{"formula": "L10 NiFe", "sg": "P4/mmm", "case": "Pd substituting for Ni, 1 in 16", "xc": "r2SCAN", "lattice constant a [Å]": 2.526, "c-axis lattice parameter [Å]": 3.551, "average nearest-neighbor distance at the 12-coordinate dopant site [Å]": 2.571, "relative change in mean atomic volume [%]": 1.503}
{"formula": "Cu2HgGeS3Te", "sg": "Cm", "case": "Sb_Te defect, 1 in 4", "xc": "r2SCAN", "lattice constant a [Å]": 8.073, "length of lattice vector b [Å]": 7.972, "c-axis lattice parameter [Å]": 6.718, "average nearest-neighbor distance at the 4-coordinate dopant site [Å]": 2.591, "relative change in mean atomic volume [%]": 0.025}
{"formula": "MgCdZnO3", "sg": "P-4m2", "xc": "r2SCAN", "lattice constant a [Å]": 3.327, "c-axis lattice parameter [Å]": 14.26}
{"formula": "Pb4SSe3", "sg": "Cmmm", "case": "Te_Se defect (site 1 of 2), 1 in 12", "xc": "r2SCAN", "lattice constant a [Å]": 8.698, "length of lattice vector b [Å]": 12.31, "c-axis lattice parameter [Å]": 4.350, "average nearest-neighbor distance at the 6-coordinate dopant site [Å]": 3.164, "relative change in mean atomic volume [%]": 1.167}
{"formula": "Rh3Cu3S8", "sg": "R-3m", "xc": "r2SCAN", "lattice constant a [Å]": 6.939, "c-axis lattice parameter [Å]": 16.90}
{"formula": "HfNb2C2", "sg": "C2/m", "case": "Na substituting for Hf, 1 in 7", "xc": "r2SCAN", "lattice constant a [Å]": 5.447, "length of lattice vector b [Å]": 9.837, "c-axis lattice parameter [Å]": 3.241, "average nearest-neighbor distance at the 4-coordinate dopant site [Å]": 2.372, "relative change in mean atomic volume [%]": 0.355}
{"formula": "CaPdP", "sg": "Amm2", "xc": "r2SCAN", "remark": "doubtful: the k-mesh, or the interpolation on it, may be too coarse", "lattice constant a [Å]": 4.145}
{"formula": "NbPtSi", "sg": "Pnma", "case": "Zn_Pt defect, 1 in 8", "xc": "r2SCAN", "lattice constant a [Å]": 6.444, "length of lattice vector b [Å]": 3.801, "c-axis lattice parameter [Å]": 7.427, "average nearest-neighbor distance at the 4-coordinate dopant site [Å]": 2.468, "relative change in mean atomic volume [%]": -0.215}
{"formula": "La2Rh4AuAs3", "sg": "P-4m2", "xc": "r2SCAN", "lattice constant a [Å]": 4.235, "c-axis lattice parameter [Å]": 10.54}
{"formula": "Sr2Ir4CuSb3", "sg": "P-4m2", "xc": "r2SCAN", "lattice constant a [Å]": 4.368, "c-axis lattice parameter [Å]": 10.96, "volumetric mass density [g cm⁻³]": 10.90, "average distance from each atom to its closest neighbor [Å]": 2.748, "average distance from Sr to its 16 nearest neighbors [Å]": 3.428}
{"formula": "ScPd5Si", "sg": "P4/mmm", "case": "Ni_Si defect, 1 in 4", "xc": "r2SCAN", "lattice constant a [Å]": 3.975, "c-axis lattice parameter [Å]": 6.878, "average nearest-neighbor distance at the 8-coordinate dopant site [Å]": 2.478, "relative change in mean atomic volume [%]": 0.439}
{"formula": "ZrIr2In", "sg": "I4/mmm", "case": "Sn_In defect, 1 in 8", "xc": "r2SCAN", "lattice constant a [Å]": 4.314, "c-axis lattice parameter [Å]": 7.346, "average nearest-neighbor distance at the 12-coordinate dopant site [Å]": 2.903, "relative change in mean atomic volume [%]": -0.002}
{"formula": "mercury telluride", "sg": "F-43m", "case": "Se_Hg defect, 1 in 16", "xc": "r2SCAN", "lattice constant a [Å]": 6.571, "average nearest-neighbor distance at the 4-coordinate dopant site [Å]": 2.985, "relative change in mean atomic volume [%]": -0.124}
{"formula": "PtCoO2", "sg": "R-3m", "case": "Cl_O defect, 1 in 14", "xc": "r2SCAN", "lattice constant a [Å]": 2.856, "c-axis lattice parameter [Å]": 18.06, "average nearest-neighbor distance at the 4-coordinate dopant site [Å]": 2.103, "relative change in mean atomic volume [%]": 3.985}
{"formula": "MgIn2P2", "sg": "P6_3/mmc", "xc": "r2SCAN", "lattice constant a [Å]": 3.937, "c-axis lattice parameter [Å]": 17.00, "volumetric mass density [g cm⁻³]": 4.595, "average distance from each atom to its closest neighbor [Å]": 2.637, "shortest interatomic contact [Å]": 2.604}
{"formula": "SrMgPdAg", "sg": "R3m", "xc": "r2SCAN", "lattice constant a [Å]": 4.618, "c-axis lattice parameter [Å]": 15.99}
{"formula": "Mn5Si3-type pentatitanium trisilicide", "case": "Nb_Ti defect (15-fold site), 5% Nb", "xc": "r2SCAN", "lattice constant a [Å]": 7.456, "c-axis lattice parameter [Å]": 5.108, "average nearest-neighbor distance at the 15-coordinate dopant site [Å]": 2.999, "relative change in mean atomic volume [%]": 0.086}
{"formula": "MgLaNi2As2", "sg": "C2/m", "case": "Cd substituting for Mg, 1 in 4", "xc": "r2SCAN", "lattice constant a [Å]": 7.152, "length of lattice vector b [Å]": 4.125, "c-axis lattice parameter [Å]": 7.131, "average nearest-neighbor distance at the 12-coordinate dopant site [Å]": 2.791, "relative change in mean atomic volume [%]": 1.229}
{"formula": "InGaSe3", "sg": "C2/m", "xc": "r²SCAN+D3(BJ)", "lattice constant a [Å]": 13.23, "length of lattice vector b [Å]": 3.845, "c-axis lattice parameter [Å]": 10.47}
{"formula": "SrCaCu2As2", "sg": "P-3m1", "case": "Te_As defect, 1 in 8", "xc": "r2SCAN", "lattice constant a [Å]": 4.210, "c-axis lattice parameter [Å]": 8.424, "average nearest-neighbor distance at the 3-coordinate dopant site [Å]": 2.588, "relative change in mean atomic volume [%]": 2.515}
{"formula": "La2VRh3As4", "sg": "P-4m2", "xc": "r2SCAN", "lattice constant a [Å]": 4.352, "c-axis lattice parameter [Å]": 10.01}
{"formula": "La2Ni2O5", "sg": "C2/c", "case": "S substituting for O (4-fold site), 1 in 20", "xc": "r2SCAN", "lattice constant a [Å]": 7.884, "length of lattice vector b [Å]": 7.795, "c-axis lattice parameter [Å]": 7.719, "average nearest-neighbor distance at the 2-coordinate dopant site [Å]": 2.161, "relative change in mean atomic volume [%]": 4.189}
{"formula": "monoclinic wolframite scandium niobate", "case": "Li_Sc defect, 1 in 8", "xc": "HSE06", "lattice constant a [Å]": 4.790, "length of lattice vector b [Å]": 5.726, "c-axis lattice parameter [Å]": 5.118, "average nearest-neighbor distance at the 6-coordinate dopant site [Å]": 2.175, "relative change in mean atomic volume [%]": 1.182}
{"formula": "L12 MnNi3", "xc": "r2SCAN", "lattice constant a [Å]": 3.550, "volumetric mass density [g cm⁻³]": 8.572, "average distance from each atom to its closest neighbor [Å]": 2.510, "average distance from Mn to its 12 nearest neighbors [Å]": 2.510, "observed": "a = 3.593 Å (L1_2)"}